Calculated properties

PBEsol run on Co_Al at the Σ5(210)[001] STGB in NiAl (CsCl structure), number of solute atoms per unit GB area = 1.36 nm⁻² (remark: the functionals differ on the solute's moment) finished: magnetic moment of the Co impurity = 1.01 μ_B